First-principles data

[PBEsol + Boltzmann transport] tetragonal YRh2Si2 (I4/mmm, No. 139) (remark: the same calculation in r2SCAN missed its lab check): ρa(295 K), phonon-limited = 23.3 μΩ·cm, c-axis phonon-limited resistivity at 295 K = 10.7 μΩ·cm, directionally averaged electron-phonon resistivity at 295 K = 16.7 μΩ·cm
[r2SCAN molecular dynamics] bare rutile SnO2(110), recoil ejection of O from the surface, single trajectory, topmost O bonded to 2 Sn atoms of the slab and given 6.169 eV of kinetic energy along the outward normal, 1.29 nm² supercell, T = 0 K: magnetisation integrated within the O's atomic spheres at t = 6.53 fs = 0.00 μ_B, magnetisation integrated within the O's atomic spheres at t = 14.99 fs = 0.98 μ_B, magnetisation integrated within the O's atomic spheres at t = 26.75 fs = 1.22 μ_B, magnetisation integrated within the O's atomic spheres at t = 40.36 fs = 1.38 μ_B, magnetisation integrated within the O's atomic spheres at t = 61.36 fs = 1.51 μ_B
[HISS] interstitial H near the interface of Si4O5N2 on Si(001), 1.3 Å into the Si from interface 1, bonded to 1 Si at charge +1, bonded to 1 Si at charge -1 (remark: one site in one model; one charge is only metastable; includes a wider rearrangement of the stack; a lower state of another sort isn't counted; not converged with the cell's size; its depth differs with its charge; the same calculation in HSE06 missed its lab check): energy of the 0/-1 charge transition level above the valence-band maximum of silicon = -0.05 eV
[rev-vdW-DF2] single Sn-for-Nb substitution in the uppermost atomic plane of Nb(110): signed vertical distance of Sn above the clean slab's top atoms = 0.36 Å, off-centre displacement of the tin atom = 0.36 Å, d_min(Sn–Nb) = 3.00 Å, net charge on tin (Bader partitioning) = -0.66 e, maximum atomic displacement d_max in the host = 0.14 Å
[PBEsol ΔSCF on r2SCAN+rVV10 geometries] non-crystalline SiO2 carrying 4.1 OH per nm² of surface, C atom (in C6H16NSi; bonded to 3 H and Si; one of 2 alike) of the adsorbed product of the step O-H* + SiMe3(NEt2) → O-SiMe2(NEt2)* + CH4, surface coverage 0.69 nm⁻² (remark: its lab check passed, but had no case like this; one small patch, and a learned potential made the glass; the surface is metastable, as it has a lower form; the product may have lower forms): C 1s binding energy (referenced to the vacuum level of the adsorbate-free surface, calibrated to one measured line) = 289.78 eV
[PBEsol ΔSCF on r2SCAN+rVV10 geometries] β-Si3N4 (0001) with surface densities of 6.0 nm⁻² for NH2 and 6.0 nm⁻² for NH, Mo atom (in F4H2MoN; bonded to 4 F and N, and to N of the surface) of the adsorbed product of the step N-MoF5* + NH3 → N-MoF4(NH2)* + HF (earlier: MoF6 binds at N-H and loses F as HF), surface coverage 0.67 nm⁻² (remark: not checked against measurements; the product may have lower forms; less sure, as electrons probably drifted into a level that the hole pulls down; functionals disagree widely; less sure for a transition metal in a compound): Mo 3d5/2 chemical shift referenced to the molybdenum atom bonded to 6 F in the free MoF6 molecule = -7.63 eV
[rev-vdW-DF2] Pt(111) with adsorbed CH2N(CH)CH2 (remark: this method missed its lab check): formation energy taking CH4(g), NH3(g) and H2(g) as reference states = 3.30 eV
[harmonic transition-state theory on r2SCAN+rVV10//rev-vdW-DF2] reaction Rh(acac)(cod)* → Rh(acac)* + cod* on Rh(111) precovered with 2.5 CH3 per nm², 1.57 nm² cell, acac: acetylacetonate, cod: 1,5-cyclooctadiene (remark: the same calculation in rev-vdW-DF2 missed its lab check on clean surfaces' barriers; the layer rearranges into a higher form than its reference, and a lower one may exist; the search may have missed a lower arrangement of the layer; DFT didn't follow the whole path; the slab's lower magnetic state isn't used; may be too fast, as any rise to the separated fragments isn't counted): log10(k1/s⁻¹), forward step, T = 200 °C = -3.4, log10(k1/s⁻¹), forward step, T = 300 °C = -0.3, log10(k1/s⁻¹), forward step, T = 400 °C = 1.9